Crystal  Space group  System  experiment  Functional  Remark  Result
YAl3Se6  C2/c, #15  -  -  r²SCAN+rVV10  -  calculated Eg 2.48 eV
BaCaS2  Pmmn, #59  -  -  DFT (r2SCAN)  -  calculated minimum direct band gap 2.58 eV
CsCl-type ruthenium monosilicide(100) surface  -  -  -  DFT (r2SCAN)  -  surface energy σ 1.89 J m-2
BiNbSb2Te6  P1  -  -  r²SCAN+rVV10  -  net magnetic moment μ 0.00 μB per atom
FeNiAs(110) surface  P4/nmm, #129  -  -  DFT (r2SCAN)  -  surface energy σ 0.69 J m-2
Ta2Mn3Al(10-17) surface  R-3m, #166  -  -  DFT (r2SCAN)  -  surface energy σ 2.59 J m-2
CoSbO4  P2/c, #13  -  -  r²SCAN+U  -  net magnetic moment μ 0.00 μB per atom
TaNbOs8  Amm2, #38  -  -  DFT (r2SCAN)  -  mass per unit volume 20.11 g/cm^3; E_hull (compound itself excluded from the hull) 65 meV per atom; crystal binding energy relative to isolated atoms 7.94 eV per atom; electronic DOS g(EF) 0.65 per eV per atom
YNiTiS5  P1, #1  -  -  r²SCAN+rVV10  -  formation energy from the elements -1.37 eV per atom
BaNiS2  Cmcm, #63  -  -  r²SCAN+rVV10  -  shear modulus μ 27 GPa; elastic modulus 69 GPa
Ca3Co2O5  Pmn21, #31  -  -  r²SCAN+U  -  mass per unit volume 4.05 g/cm^3; E_hull (compound itself excluded from the hull) 16 meV per atom
Ag3InHfO5  Cmc21, #36  -  -  DFT (r2SCAN)  -  average volume per atom 15.0 Å³ per atom
VFeAu  P4/nmm, #129  -  -  DFT-PBEsol  -  largest atomic magnetic moment 1.92 μB; magnetisation μ0M 0.00 T; spin polarization ratio at the Fermi energy (absolute value) 0.00 %; E(lowest non-FM order) − E(FM) -9 meV per magnetic atom
GdBrCl  P63mc, #186  -  -  hybrid DFT (HSE06)  -  calculated minimum direct band gap 1.93 eV
Pb2CrO5  C2/m  (310) surface, no spin  -  r²SCAN+rVV10  -  surface energy σ 0.48 J m-2
Na2BaSiO4  I-42m, #121  -  -  DFT (r2SCAN)  -  average volume per atom 14.1 Å³ per atom
LiCa6Ni5N6  Pmmm, #47  -  -  DFT (r2SCAN)  -  bulk modulus B0 100 GPa
Co5Ge2  C2/m, #12  -  -  DFT (r2SCAN)  -  average volume per atom 11.5 Å³ per atom
Mg7Mo2O10  C2  -  -  r²SCAN+U  -  largest atomic magnetic moment 1.67 μB; magnetisation μ0M 0.00 T
YScO3 (yttrium orthoscandate)  Ibca, #73  -  YScO3 (phase not stated): band gap = 5.8 eV (film, co-sputtered on Ge)  r²SCAN+rVV10  -  calculated Eg 4.49 eV
La2SbSe(10-17) surface  R-3m, #166  -  -  DFT (r2SCAN)  -  surface energy σ 0.73 J m-2
GeSi2N4  P-3, #147  -  -  DFT (r2SCAN)  -  formation energy from the elements -0.90 eV per atom
GaCrMoTe4  P3m1, #156  -  -  r²SCAN+rVV10  the magnetic order is undecided  net magnetic moment μ 0.48 μB per atom
Sr2Gd2O5  P-3m1  -  -  DFT (r2SCAN)  -  calculated Eg 3.69 eV
CsCuGaAt5  P3, #143  -  -  r²SCAN+rVV10  -  average volume per atom 41.6 Å³ per atom
Cu2Mo2Te5  P3  -  -  r²SCAN+rVV10  -  calculated Eg 0.00 eV
Fe3Si (triiron silicide)  Pm-3n, #223  (100) slab  -  DFT (r2SCAN)  -  surface energy σ 2.30 J m-2
Ti3Mn3Si2As  P-62m, #189  -  -  DFT (r2SCAN)  -  formation energy from the elements -0.69 eV per atom
CuWO4 (cupric tungstate)  I41/a, #88  -  -  r²SCAN+U  -  maximum altermagnetic splitting ΔE_max 0.27 eV; average altermagnetic spin splitting 0.045 eV; energy of the lowest non-altermagnetic order relative to the lowest altermagnetic order 0.3 meV per magnetic atom
NaCa6Ni3O12  C2, #5  -  -  r²SCANh  -  average volume per atom 11.3 Å³ per atom
PdPt9(111) surface  P4/m, #83  -  -  DFT (r2SCAN)  -  workfunction 5.42 eV
BiRuO3(OH)2  Cc, #9  -  -  DFT (r2SCAN)  -  maximum altermagnetic splitting ΔE_max 0.42 eV; average altermagnetic spin splitting 0.097 eV; energy of the lowest non-altermagnetic order relative to the lowest altermagnetic order 4.0 meV per magnetic atom